| compound | space group | theory | result |
|---|---|---|---|
| ScMn2Ga | Pmmn | DFT-r2SCAN | theoretical density 5.83 g/cm³; atomization energy per atom 3.55 eV per atom; DOS(EF) 0.56 per eV per atom |
| sodium trivanadate | P2_1/m | r2SCAN+U | theoretical density 3.38 g/cm³; formation energy with respect to competing phases -15 meV per atom |